Q: What does MACE-MPA-0 (machine-learned potential) give for HgZn3S2Se2 (Pm)?
A: The E_f is -0.60 eV per atom.

Task: estimate the OFR2 result for LiBaBO3 (C2/m).
Answer: conduction-band effective mass 0.66 m0

Q: What does HSE06 give for RuNiSn4 (R-3m)?
A: The theoretical E_gap is 0.00 eV.

Q: What does r²SCAN give for Ti2GaSb3 (#115) (remark: without LO-TO splitting)?
A: The highest Γ-point phonon frequency is 251 cm-1.